Calculated properties

Pd6Cu2Sb in C2/m | DFT-r2SCAN | magnitude of the Sb quadrupole coupling constant: 62.6 MHz | highest NQR transition frequency for Sb: 18.7 MHz
Cd<sub>2</sub>CuNaF<sub>8</sub> in Cmmm, no. 65 | DFT-r2SCAN | magnitude of the Cu quadrupole coupling constant: 16.3 MHz | highest NQR transition frequency for Cu: 8.15 MHz | principal EFG component V<sub>zz</sub> at the Cd site: -3.48 ×10²¹ V/m² | electric field gradient asymmetry η at the cadmium nucleus: 0.32
GaPt<sub>3</sub>Ca<sub>2</sub> in R-3m, no. 166 | DFT-r2SCAN | magnitude of the Ga quadrupole coupling constant: 24.5 MHz | highest NQR transition frequency for Ga: 12.2 MHz
GaInAsP in R3m, no. 160 | r2SCAN+rVV10 | magnitude of the Ga quadrupole coupling constant: 2.76 MHz | highest NQR transition frequency for Ga: 1.38 MHz | principal EFG component V<sub>zz</sub> at the As site: 5.12 ×10²¹ V/m² | electric field gradient asymmetry η at the arsenic nucleus: 0.00 | magnitude of the As quadrupole coupling constant: 38.5 MHz | highest NQR transition frequency for As: 19.3 MHz